Crystal & Space group & Case & Functional & Strain perpendicular to the (001) plane [%] \\
\hline
Sr3Hf2ZrO9 & P4/mmm & +1.5% biaxial strain in the (001) plane & r²SCAN & -0.634 \\
ordered PbZr$_{0.5}$Ti$_{0.5}$O$_3$ & #99 & biaxially strained by -1% in the (001) plane & PBEsol & 1.952 \\
YFe$_4$Al$_8$ & #139 & biaxially strained by -0.8% in the (001) plane & PBEsol & 0.328 \\
Pt$_5$InP & #123 & biaxially strained by -0.75% in the (001) plane & PBEsol & 0.705 \\
Na$_5$AuO$_2$S & #123 & biaxially strained by -0.8% in the (001) plane & PBE & 0.377 \\
Mn$_3$PtNi$_8$ & #123 & biaxially strained by +1.2% in the (001) plane & PBE & -1.382 \\
TaSiAs & #129 & biaxially strained by +1% in the (001) plane & PBEsol & -0.523 \\
Pb$_3$S$_2$Se & #139 & biaxially strained by -0.5% in the (001) plane & PBEsol & 0.099 \\